Mo(111): cyclo[CH2CH2CH2CH2CH2CH2]* → cyclo[CH2CH2CH2CH2CH2CH]* + H* | r2SCAN+rVV10//rev-vdW-DF2 (remark: the same calculation in rev-vdW-DF2 missed its lab check) | Ea from the adsorbed reactant 0.59 eV | transition-state energy relative to the gas-phase reactant -0.16 eV